DFT results

Zn2SiF8 [C2/m]
functional: r2SCAN
mean separation ⟨d⟩ between zinc and its 6 closest neighbors: 2.054 Å

ZnMg5GeO8 [Immm]
functional: PBEsol
mean separation ⟨d⟩ between zinc and its 6 closest neighbors: 2.130 Å